DFT results

A neutral O interstitial defect in Al (No. 225) (27-atom cell, from the pure elements) was studied in MACE-MPA-0 (machine-learned potential), where its defect formation energy equals -4.01 eV.
Within AM05, a neutral Ge-on-Si antisite defect in Ge2SiC (No. 115) (32-atom cell, from the pure elements) (remark: doubtful: it includes the strain energy of another functional's geometry) is found to have a defect formation energy of 0.11 eV.
A neutral vacancy on the Al sublattice (site 2 of 3) in GaAlN2 (No. 156) (48-atom cell, from the pure elements) was studied in PBE (remark: doubtful), where its defect formation energy equals 8.96 eV.
Within PBEsol, a neutral Al-on-Co antisite defect in CoAl2 (No. 164) (27-atom cell, Al-rich) is found to have a defect formation energy of -0.24 eV.
Within SevenNet-l3i5 (machine-learned potential), a neutral vacancy on the Sr sublattice in SrTiO3 (No. 38) (40-atom cell, from the pure elements) is found to have a defect formation energy of 8.20 eV.
Within PBEsol, a neutral vacancy on the W sublattice in NbWAlC (No. 186) (32-atom cell, from the pure elements) is found to have a defect formation energy of 1.73 eV.
Within PBE+D3(BJ), a neutral native S interstitial in TaNb3S4Se4 (No. 156) (36-atom cell, from the pure elements) is found to have a defect formation energy of 1.32 eV.
Within PBEsol, a neutral native Ti interstitial in ZrTiInC (No. 187) (32-atom cell, from the pure elements) is found to have a defect formation energy of 4.00 eV.
Within PET-OMat-S (machine-learned potential), a neutral vacancy on the Cu sublattice in RhCuAl4 (No. 97) (24-atom cell, from the pure elements) is found to have a defect formation energy of 0.93 eV.
Within r2SCAN, a neutral vacancy on the O sublattice (next to 2 Ti) in Ca2Ti2MnO8 (No. 12) (26-atom cell, from the pure elements) (remark: doubtful: it includes the strain energy of another functional's geometry) is found to have a defect formation energy of 5.71 eV.
Within PBEsol, a neutral vacancy on the Li sublattice (2-fold site) in Li3N (No. 191) (32-atom cell, N-rich) is found to have a defect formation energy of 2.31 eV.
A neutral Ti-on-vanadium antisite defect in TiVO4 (No. 65) (under +1% of biaxial strain in the (001) plane ({001} on the underlying tetragonal axes), 24-atom cell, from the pure elements) was studied in PBE, where its defect formation energy equals -2.11 eV.
A neutral P-on-As antisite defect (site 2 of 3) in In8PAs7 (No. 121) (32-atom cell, from the pure elements) was studied in SevenNet-l3i5 (machine-learned potential), where its defect formation energy equals -0.06 eV.
Within PBEsol, a neutral Hf-on-Mg antisite defect (site 1 of 2) in Mg4HfN4 (No. 215) (36-atom cell, from the pure elements) is found to have a defect formation energy of 1.10 eV.
Within r2SCAN, a neutral vacancy on the Se sublattice (site 5 of 5) in Pt3TeSe5 (No. 156) (36-atom cell, from the pure elements) (remark: doubtful: it includes the strain energy of another functional's geometry) is found to have a defect formation energy of 1.76 eV.
A neutral C-on-N antisite defect in Hf2CN (No. 166) (28-atom cell, from the pure elements) was studied in r2SCAN, where its defect formation energy equals 1.63 eV.
A neutral vacancy on the O sublattice in tetragonal LaOF (24-atom cell, from the pure elements) was studied in PBEsol, where its defect formation energy equals 6.97 eV.
A neutral C interstitial in W2CSi (P63/mmc) (32-atom cell, from the pure elements) was studied in r2SCAN (remark: doubtful: the cells may differ in a second way, such as a distortion that only some of them made, so their differences needn't come from the stated change), where its defect formation energy equals 0.56 eV.
Within PBE, a neutral W-on-Mo antisite defect (next to 3 Se and 3 Te) in WMo3Se4Te4 (No. 44) (24-atom cell, from the pure elements) (remark: doubtful: it includes the strain energy of another functional's geometry) is found to have a defect formation energy of 0.35 eV.
A neutral Ga-on-Se antisite defect (site 1 of 2) in γ-GaSe (52-atom cell, Se-rich) was studied in PBE+D4, where its defect formation energy equals 4.19 eV.
A neutral vacancy on the Sc sublattice (7-fold site) in Sc2CSe (No. 160) (28-atom cell, from the pure elements) was studied in MACE-MPA-0 (machine-learned potential), where its defect formation energy equals 3.52 eV.
Within RPBE, a neutral F interstitial defect in Si (No. 141) (under -0.8% of biaxial strain in the (001) plane, 32-atom cell, from the pure elements) (remark: doubtful: it includes the strain energy of another functional's geometry) is found to have a defect formation energy of -0.75 eV.
A neutral native Mg interstitial in MgCdSn2O6 (No. 146) (40-atom cell, from the pure elements) was studied in LDA (remark: doubtful: it includes the strain energy of another functional's geometry), where its defect formation energy equals -0.13 eV.
Within r2SCAN+rVV10, a neutral vacancy on the K sublattice in cubic K2OsBr6 (36-atom cell, from the pure elements) (remark: doubtful: it includes the strain energy of another functional's geometry) is found to have a defect formation energy of 3.97 eV.
A neutral vacancy on the W sublattice (site 1 of 2) in WMoN2 (No. 156) (32-atom cell, from the pure elements) was studied in PBE (remark: doubtful: it includes the strain energy of another functional's geometry), where its defect formation energy equals -0.19 eV.
Within MACE-MPA-0 (machine-learned potential), a neutral vacancy on the Al sublattice (site 1 of 4) in InAl4Sb5 (No. 8) (30-atom cell, from the pure elements) is found to have a defect formation energy of 1.61 eV.
A neutral vacancy on the Ga sublattice in GaAl2NAs2 (No. 44) (30-atom cell, from the pure elements) was studied in PBE, where its defect formation energy equals 2.53 eV.
Within MACE-MPA-0+D3(BJ) (machine-learned potential), a neutral Hf-on-Ge antisite defect (site 2 of 2) in HfZrGe2O8 (No. 5) (24-atom cell, from the pure elements) is found to have a defect formation energy of -4.92 eV.
A neutral Pt vacancy in fcc Pt (27-atom cell, from the pure elements) was studied in r2SCAN (remark: doubtful), where its defect formation energy equals 0.63 eV. Experimentally, Pt (fcc, Fm-3m) has a vacancy formation energy of 1.49 eV (monovacancy, from mono- and divacancy analysis of self-diffusion).
Within PBE, a neutral vacancy on the Si sublattice (next to 1 C) in GeSiCSn (No. 156) (32-atom cell, from the pure elements) (remark: doubtful: it includes the strain energy of another functional's geometry) is found to have a defect formation energy of 2.56 eV.
A neutral vacancy on the Si sublattice (site 8 of 9) in Si3C (No. 156) (36-atom cell, C-rich) was studied in rSCAN (remark: doubtful: it includes the strain energy of another functional's geometry), where its defect formation energy equals 0.31 eV.
Within PBEsol, a neutral Au-on-S antisite defect (3-fold site) in Cs4Au6S5 (No. 157) (30-atom cell, from the pure elements) is found to have a defect formation energy of 2.57 eV.